DFT results

HSE06 gives V_As near the interface of Al2O3 with cation-terminated In0.5Ga0.5As(001) (depth 2.0 Å into In0.5Ga0.5As from interface 1 (top cation-terminated In0.5Ga0.5As(001)/Al2O3 interface), bonded to 2 Ga and 2 In) (remark: one site in one model; shallow levels aren't counted; includes a wider rearrangement of the stack) a stable charge state across the In0.5Ga0.5As band gap of 1 e.